When the (010) surface of Sr2ZnNBi (P21/m) (8.4 Å film) is calculated with vdW-DF-cx, the calculated Eg^dir is 0.843 eV.
We ran mTASK on trigonal Na3InCl6(0001) (slab thickness = 12.4 Å) and found that its calculated Eg^dir is 5.794 eV.